First-principles data

Task: estimate the HSE06 hybrid DFT result for ScAu2Si2 (space group I4/mmm).
Answer: computed band gap 0.00 eV

Task: estimate the HSE06 hybrid DFT result for LaLuY2O6 (space group Pm) (-0.5% uniaxial strain along [100]).
Answer: computed band gap 5.43 eV

Task: estimate the HSE06 hybrid DFT result for Na2Li2CaP2 (space group R-3m) (-2.4% uniaxial deformation along [1-100]).
Answer: computed band gap 1.79 eV

Q: What does r2SCAN meta-GGA give for SrGaAlTe4 (space group P4/nbm) (keeping the BaGaAlTe4 lattice)?
A: The computed band gap is 1.39 eV.

Q: What does HSEsol give for NbRuRhCu (space group Pmmm)?
A: The computed band gap is 0.00 eV.

Q: What does DFT-LDA give for Hf2Zr2CN3 (space group P4/mmm) (keeping the Hf2Nb2CN3 lattice)?
A: The computed band gap is 0.00 eV.

Q: What does DD-r²SCANH give for BaCa3O4 (space group Cmmm)?
A: The computed band gap is 5.34 eV.

Q: What does r2SCAN meta-GGA give for YScRhNi (space group F-43m)?
A: The computed band gap is 0.00 eV.

Task: estimate the DFT (PBEsol) result for Cd2Hg2ZnS5 (space group Cm).
Answer: computed band gap 0.42 eV

Q: What does WC give for SrPd2Au (space group R-3m)?
A: The computed band gap is 0.00 eV.

Q: What does HSEsol give for selenium (Se) (space group C222_1)?
A: The computed band gap is 2.06 eV.
In the lab, Se (P3121) shows a band gap of 1.81 eV.

Q: What does HSE06 hybrid DFT give for TaNbPt2Pd8 (space group C2/m) (+4.5% uniaxial strain along [100])?
A: The computed band gap is 0.00 eV.

Q: What does mBJ give for Al5N2P3 (space group R3m) (keeping the Ga5N2P3 lattice)?
A: The computed band gap is 0.86 eV.

Task: estimate the r²SCAN+rVV10 result for ScZrRuCu (space group P4mm).
Answer: computed band gap 0.00 eV

Task: estimate the GLLB-SC result for tin monoxide (SnO) (space group Pmn2_1).
Answer: computed band gap 2.56 eV
In the lab, SnO (P4/nmm) shows a band gap of 0.7 eV.

Task: estimate the HSE06 hybrid DFT result for Cd2Zn4TeSSe4 (space group P1).
Answer: computed band gap 1.94 eV

Task: estimate the DFT (PBEsol) result for orthorhombic chromium monoboride.
Answer: computed band gap 0.00 eV
In experiments on it, the band gap is 0 eV (orthorhombic, Bf type, metallic, no gap).

Task: estimate the HSE06+D3 result for LaFBr2 (space group P6_3/mmc) (+0.75% uniaxial deformation along [11-20]) (remark: doubtful: the cell may not be fully relaxed).
Answer: computed band gap 5.10 eV

Q: What does HSE06 hybrid DFT give for MoAg2Cu (space group I4/mmm)?
A: The computed band gap is 0.00 eV.

Q: What does r2SCAN meta-GGA give for Bi2O2Te (space group I4/mmm) (+1.6% biaxial strain in the (110) plane)?
A: The computed band gap is 0.00 eV.

Q: What does HSE06+D3(BJ) give for TiMo2Se6 (space group P3m1) (-1% biaxial strain in the (0001) plane)?
A: The computed band gap is 0.00 eV.

Q: What does DFT (PBEsol) give for AgZn2Ga (space group R3m) (+1.12% [1-100]/[11-20] shear strain)?
A: The computed band gap is 0.00 eV.

Q: What does HSEsol give for SnSi6C (space group P-42m) (-2.4% (001) biaxial strain)?
A: The computed band gap is 0.00 eV.

Q: What does HISS give for Au3BiTe4 (space group C2/m) (keeping the Ag3BiTe4 lattice)?
A: The computed band gap is 0.00 eV.